Sr4Te2BrCl3 (space group Cm) by rVV10 (remark: doubtful) => hole effective mass mh* harmonically averaged over directions 0.754 mₑ
Hg3Zn3SeS3Te2 (space group Cm) by r2SCAN+D3(BJ) => hole effective mass mh* harmonically averaged over directions 0.157 mₑ, mixing enthalpy with respect to Cm Hg3Zn3Se4Te2 and Cm Hg3Zn3S4Te2 -0.238 meV/atom
K2PbSnSb2 (space group P3m1) by r2SCAN => hole effective mass mh* harmonically averaged over directions 0.305 mₑ
B4AsP3 (space group P-43m) by r2SCAN => hole effective mass mh* harmonically averaged over directions 0.260 mₑ, highest phonon frequency at q = 0 for the cell used in the calculation 796.4 cm-1, mixing enthalpy with respect to F-43m BP and F-43m BAs 12.44 meV/atom
YInSSe (space group R3m) by mTASK => hole effective mass mh* harmonically averaged over directions 0.310 mₑ
NaSrSCl (space group R3m) by PBEsol (remark: doubtful) => hole effective mass mh* harmonically averaged over directions 1.473 mₑ
ScInS2 (space group R3m) by LMBJ => hole effective mass mh* harmonically averaged over directions 0.318 mₑ
RbKNa4H6 (space group C2/m) by LDA => hole effective mass mh* harmonically averaged over directions 1.272 mₑ, modulus of rigidity (Hill average) 14.21 GPa, polycrystalline Young's modulus (Hill) 34.58 GPa, highest phonon frequency at q = 0 for the cell used in the calculation 964.7 cm-1, mixing enthalpy with respect to Immm KNa2H3 and Immm RbNa2H3 1.647 meV/atom, VRH Poisson's ratio 0.216
C2BrNO (space group P-1) by r2SCAN+D3(BJ) (remark: doubtful) => hole effective mass mh* harmonically averaged over directions 2.900 mₑ
CaPtH4 (space group Immm) by LDA => hole effective mass mh* harmonically averaged over directions 0.425 mₑ
AgInGa4Te4Se4 (space group P-42m) by mTASK (remark: doubtful) => hole effective mass mh* harmonically averaged over directions 0.434 mₑ
ordered Mg0.5Zn0.5PbTe2 (space group R3m) by LDA => hole effective mass mh* harmonically averaged over directions 0.499 mₑ